Calculated properties

Within B2GP-PLYP-D3(BJ)//ωB97X-D3(BJ), the gas-phase electron-impact dissociative ionization HfCl3(NSi2H6) + e⁻ → NSi2H6⁺ (rearranged) + HfCl3 + 2e⁻ (remark: not checked against measurements) is found to have a thermodynamic threshold energy at 0 K of 10.93 eV.
Within r2SCAN-D4//ωB97X-D3(BJ), the formation of the HfCl3(PH3)⁺/Cl⁻ ion pair in electron collisions with free HfCl4(PH3) molecules (remark: not checked against measurements) is found to have a thermodynamic threshold energy at 0 K of 7.63 eV.
the dissociative attachment process e + CHCl2Br → Cl + CHClBr⁻ in the gas phase was studied in ωB97M-V//ωB97X-D3(BJ) (remark: not checked against measurements), where its thermodynamic threshold energy at 0 K equals 1.65 eV.
Within B2GP-PLYP-D3(BJ)//ωB97X-D3(BJ), the gas-phase dissociative ionization e⁻ + InF3(PMe3) → InF3⁺ + PMe3 + 2 e⁻ (remark: not checked against measurements) is found to have a thermodynamic threshold energy at 0 K of 14.91 eV.
Within ωB97M-V//ωB97X-D3(BJ), Cl⁻ production by DEA to gas-phase NbOCl2 with NbOCl as the neutral fragment (remark: not checked against measurements) is found to have a thermodynamic threshold energy at 0 K of 1.23 eV.
Within ωB97M-V//ωB97X-D3(BJ), the gas-phase ion-pair formation e⁻ + Rh(C5Me5)(CO) → Rh(C5Me5)⁻ + CO⁺ + e⁻ (remark: not checked against measurements; a ground state's spin is unsure) is found to have a thermodynamic threshold energy at 0 K of 15.59 eV.
the SiH3⁻ + Rh(CO)2 fragmentation channel in DEA to gaseous Rh(SiH3)(CO)2 was studied in CCSD(T)//ωB97X-D3(BJ) (remark: not checked against measurements), where its thermodynamic threshold energy at 0 K equals 1.63 eV.
the gas-phase dissociative ionization e⁻ + SnCl2(NHMe2) → SnCl2 + HNMe2⁺ + 2 e⁻ was studied in r2SCAN-D4//ωB97X-D3(BJ) (remark: not checked against measurements), where its thermodynamic threshold energy at 0 K equals 9.12 eV.
the gas-phase dissociative ionization e⁻ + InF(OH)2 → In(OH)2 + F⁺ + 2 e⁻ was studied in r2SCAN-D4//ωB97X-D3(BJ) (remark: not checked against measurements), where its thermodynamic threshold energy at 0 K equals 22.01 eV.
the gas-phase dissociative electron attachment e⁻ + InH2(SMe) → InH2⁻ + SMe was studied in CCSD(T)//ωB97X-D3(BJ) (remark: not checked against measurements), where its thermodynamic threshold energy at 0 K equals 1.72 eV.
Within CCSD(T)//ωB97X-D3(BJ), the gas-phase dissociative ionization e⁻ + P(vinyl)2 → P(vinyl) + C2H3⁺ + 2 e⁻ (remark: not checked against measurements) is found to have a thermodynamic threshold energy at 0 K of 11.74 eV.
the gas-phase electron-impact dissociative ionization e + GeH(OH) → GeH⁺ + OH + 2e was studied in CCSD(T)//ωB97X-D3(BJ) (remark: not checked against measurements), where its thermodynamic threshold energy at 0 K equals 12.07 eV.
the gas-phase electron-impact dissociative ionization e + InH2Br → InHBr⁺ + H + 2e was studied in PBE0-D3(BJ)//ωB97X-D3(BJ) (remark: not checked against measurements), where its thermodynamic threshold energy at 0 K equals 10.04 eV.
the gas-phase dissociative ionization e⁻ + tBuOH → (CH3)2COH + CH3⁺ + 2 e⁻ (parent molecule: tert-butanol) was studied in ωB97M-V//ωB97X-D3(BJ), where its thermodynamic threshold energy at 0 K equals 13.35 eV.
Within B2GP-PLYP-D3(BJ)//ωB97X-D3(BJ), the gas-phase dissociative electron attachment e⁻ + SiMe3F → SiMe3 + F⁻ (remark: not checked against measurements) is found to have a thermodynamic threshold energy at 0 K of 3.46 eV.
Within PBE0-D3(BJ)//ωB97X-D3(BJ), the gas-phase dissociative electron attachment e⁻ + SiMe(NMe2)3 → SiMe(NMe2)2 + NMe2⁻ (remark: not checked against measurements) is found to have a thermodynamic threshold energy at 0 K of 3.55 eV.
Within CCSD(T)//ωB97X-D3(BJ), the gas-phase dissociative electron attachment e⁻ + SiMe2(OSiH3) → SiMe2⁻ + SiH3O (remark: not checked against measurements) is found to have a thermodynamic threshold energy at 0 K of 4.14 eV.
the dissociative attachment process e + SiOBr2 → O + SiBr2⁻ in the gas phase was studied in B2GP-PLYP-D3(BJ)//ωB97X-D3(BJ) (remark: not checked against measurements), where its thermodynamic threshold energy at 0 K equals 4.03 eV.
the gas-phase dissociative ionization e⁻ + SiMe2(OSiH3) → SiMe2 + SiH3O⁺ (rearranged) + 2 e⁻ was studied in CCSD(T)//ωB97X-D3(BJ) (remark: not checked against measurements), where its thermodynamic threshold energy at 0 K equals 10.73 eV.
H⁻ production by DEA to gas-phase SnH(NH2) with Sn(NH2) as the neutral fragment was studied in ωB97M-V//ωB97X-D3(BJ) (remark: not checked against measurements), where its thermodynamic threshold energy at 0 K equals 1.94 eV.
the gas-phase dissociative electron attachment e⁻ + SiF3(Me-amd) → SiF3⁻ + Me-amd (Me-amd: N,N'-dimethylacetamidinato) was studied in PBE0-D3(BJ)//ωB97X-D3(BJ) (remark: not checked against measurements), where its thermodynamic threshold energy at 0 K equals 2.28 eV.
Within B2GP-PLYP-D3(BJ)//ωB97X-D3(BJ), the gas-phase dissociative electron attachment e⁻ + GaCpMe2 → GaCpMe + CH3⁻ (remark: not checked against measurements) is found to have a thermodynamic threshold energy at 0 K of 3.16 eV.
the gas-phase dissociative electron attachment e⁻ + RuI(CO)3 → Ru(CO)3 + I⁻ was studied in PBE0-D3(BJ)//ωB97X-D3(BJ) (remark: not checked against measurements), where its thermodynamic threshold energy at 0 K equals -0.40 eV.
Within B2GP-PLYP-D3(BJ)//ωB97X-D3(BJ), the formation of the RuOCl2⁺/Cl⁻ ion pair in electron collisions with free RuOCl3 molecules (remark: not checked against measurements; spin-contaminated) is found to have a thermodynamic threshold energy at 0 K of 8.76 eV.